Computed values

Compound & Symmetry & System & Functional & Remark & Result & experimental value \\
\hline
monoclinic Tl2Ti2O5 & C2/m, #12 & - & HSE06 hybrid DFT & - & net moment 0.0 μB/atom & - \\
tetragonal Mn3Fe4 & I4/mmm, #139 & - & r2SCAN meta-GGA & - & energy of formation 0.1 eV/atom & - \\
monoclinic Ba2Y2Zn8O13 & Cm, #8 & - & r2SCAN meta-GGA & - & energy of formation -2.2 eV/atom & - \\
orthorhombic NH3 & P212121, #19 & - & r2SCAN+D4 & - & volume 7 Å³/atom & - \\
rhombohedral Ir2Ge3 & R-3c, #167 & - & G0W0@r2SCAN & - & lifetime of electrons at 2 eV by G0W0 6.3 fs; inelastic mean free path of electrons at 2 eV by G0W0 3.1 nm; inelastic mean free path of electrons at 5 eV by G0W0 1.1 nm; lifetime of holes at 2 eV by G0W0 9.3 fs; inelastic mean free path of holes at 2 eV by G0W0 2.0 nm & - \\
orthorhombic Ta2Pd3Se8 & Pbam, #55 & - & r2SCAN+rVV10 & - & bulk modulus 35 GPa & - \\
triclinic Ca2ZrTiSi2O10 & P-1, #2 & - & PBE0 & - & net moment 0.0 μB/atom & - \\
monoclinic Fe2Ni5 & C2/c, #15 & (201) surface & r2SCAN meta-GGA & - & surface energy 2.1 J/m2 & - \\
monoclinic LaCoN3 & C2/m, #12 & - & phonons at Γ and the response to a field (r2SCAN) & - & static permittivity, as AMSET was given it 21.0; polar phonon's effective energy 33 meV & - \\
SrIn12O19 & P63/mmc & - & r2SCAN+rVV10 & - & net moment 0.0 μB/atom & - \\
monoclinic Ba3IrO6 & C2/m, #12 & - & r2SCAN meta-GGA & - & lowest optical vibration at Γ 73 cm⁻¹ & - \\
cubic AcAs & Fm-3m, #225 & temperature: 300, bands: hse06, carriers: holes, doping: 19 & AMSET without the carriers' screening of phonons (r2SCAN's bands fitted to HSE06's, with spin-orbit coupling) & - & mobility of holes at 300 K by AMSET 94 cm²/(V s); mobility of holes at 300 K by AMSET along the second-best axis 94 cm²/(V s); share of polar phonons in the pure crystal's scattering of holes at 300 K 98 %; rate at which polar phonons scatter holes in the pure crystal at 300 K 60.5 per ps; mobility with 10¹⁹ holes per cm³ at 300 K by AMSET 80 cm²/(V s); conductivity with 10¹⁹ holes per cm³ at 300 K by AMSET 127 S/cm & - \\
tetragonal Ca2LaAgF8 & P4/mmm, #123 & temperature: 300 & Boltzmann equation in r2SCAN & - & mean lattice thermal conductivity at 300 K by the Boltzmann equation in r2SCAN 2.89 W/(m K); lattice thermal conductivity in its worst direction at 300 K by the Boltzmann equation in r2SCAN 2.80 W/(m K); ratio of the best direction's lattice thermal conductivity to the worst's at 300 K by the Boltzmann equation in r2SCAN 1.05; mean width of the phonons, as a share of their frequency, in r2SCAN at 300 K 5.0 %; share of the lattice thermal conductivity that is tunnelling between modes in r2SCAN at 300 K 15.67 % & - \\
CuAu-I-type MnPt & - & (102) surface & r2SCAN meta-GGA & - & work function 4.1 eV & - \\
orthorhombic SrCuScTe3 & Cmcm, #63 & (010) surface & r2SCAN meta-GGA & - & surface energy 0.5 J/m2 & - \\
orthorhombic HCl & Cmc21, #36 & - & BSE on r2SCAN & - & linear dichroism of the Cl K edge 0.46 Mb; depth of the Cl K edge's first peak under the conduction band by the Bethe-Salpeter equation 4.6 eV & - \\
Cu2HgSnTeSe3 & Cm & - & r2SCAN+rVV10 & - & calculated band gap 0.0 eV & - \\
cubic BaSnO3 & Pm-3m & - & the Bethe-Salpeter equation (on r2SCAN's bands) & - & binding energy of the lowest singlet exciton by the Bethe-Salpeter equation 0.144 eV; best-polarised oscillator strength of the first bright exciton 0.4 per nm³; total oscillator strength of the first bright exciton 0.44 per nm³; separation of the lowest singlet from the first that isn't dark 0.000 meV; height of the first bright exciton above the lowest singlet 0.000 meV & - \\
rhombohedral Li3FeF6 & R-3, #148 & - & r2SCAN meta-GGA & the magnetic order is undecided & largest atomic moment 4.02 μB; magnetisation 0.00 T; lead of parallel spins over the best other order -1 meV per magnetic atom & - \\
rock-salt BaO & Fm-3m & - & G0W0@r2SCAN (with r2SCAN's spin-orbit coupling added) & - & calculated least direct gap by G0W0 with spin-orbit coupling 3.81 eV; calculated excess of the least direct gap over the band gap by G0W0 with spin-orbit coupling 0.00 eV & - \\
orthorhombic ScInSn & Cmcm, #63 & - & r2SCAN+rVV10 & - & energy of formation -0.5 eV/atom & - \\
tetragonal Mg2NiIr5B2 & P4/mbm, #127 & - & r2SCAN, with independent particles & - & film's extinction coefficient k at 193 nm 1.77; film's refractive index n at 193 nm 1.76 & - \\
olivine-type Lu2ZnS4 & - & temperature: 300, mass of: Lu, mass: 24.3 & Boltzmann equation in r2SCAN, with Lu's mass set to 24.3 & - & mean lattice thermal conductivity at 300 K by the Boltzmann equation in r2SCAN, with one element's mass changed 5.31 W/(m K); lattice thermal conductivity in its best direction at 300 K by the Boltzmann equation in r2SCAN, with one element's mass changed 5.88 W/(m K); lattice thermal conductivity in its worst direction at 300 K by the Boltzmann equation in r2SCAN, with one element's mass changed 4.41 W/(m K); ratio of the best direction's lattice thermal conductivity to the worst's at 300 K by the Boltzmann equation in r2SCAN, with one element's mass changed 1.33; mean lattice thermal conductivity with one isotope of each element at 300 K by the Boltzmann equation in r2SCAN, with one element's mass changed 5.42 W/(m K); mean width of the phonons, as a share of their frequency, at 300 K by the Boltzmann equation in r2SCAN, with one element's mass changed 1.41 % & - \\
Y2WO6 & P2/c & - & r2SCAN meta-GGA & - & density 6.79 g/cm³; energy above competing phases -52 meV/atom; cohesive energy 7.02 eV/atom & Y2WO6 (P21/m): density 6630 kg/m³, or 6.63 g/cm³ \\
alpha-Eu2GeS4 & - & - & r2SCAN meta-GGA & the magnetic order is undecided & largest atomic moment 6.84 μB; magnetisation 0.95 T; lead of parallel spins over the best other order 2 meV per magnetic atom & - \\
orthorhombic ZnGeAsP & I212121, #24 & - & AMSET without the carriers' screening of phonons (r2SCAN's bands fitted to HSE06's, with spin-orbit coupling) & - & mobility with 10¹⁹ holes per cm³ at 300 K by AMSET 155 cm²/(V s) & - \\
triclinic CsSb2S4 & P-1, #2 & - & AMSET without the carriers' screening of phonons (r2SCAN's bands fitted to HSE06's, with spin-orbit coupling) & - & share of polar phonons in the pure crystal's scattering of electrons at 600 K 94 %; ratio of the best axis's peak power factor with electrons at 600 K by AMSET to the worst axis's at that doping 9.5; peak power factor with electrons at 600 K by AMSET along the best axis 8.3 μW/(cm K²); conductivity with 10¹⁹ electrons per cm³ at 600 K by AMSET 11 S/cm; mobility with 10¹⁹ electrons per cm³ at 600 K by AMSET 7 cm²/(V s) & - \\
WSb14O24 & P1 & (-111) surface & r2SCAN meta-GGA & - & surface energy 0.1 J/m2 & - \\
monoclinic BiScO4 & P2/c, #13 & - & r2SCANh & - & calculated band gap 2.5 eV & - \\
3R beta-CuSCN & - & (11-20) surface & r2SCAN meta-GGA & - & surface energy 0.1 J/m2 & - \\
orthorhombic Zn2SnGeN4 & Pmn21, #31 & - & r2SCANh, of the electrons alone, at long wavelengths & - & birefringence 0.065; refractive index 2.402 & - \\
orthorhombic Hf3ZnN & Cmcm, #63 & - & r2SCAN+rVV10 & - & highest plasma frequency of any direction 5.40 eV & - \\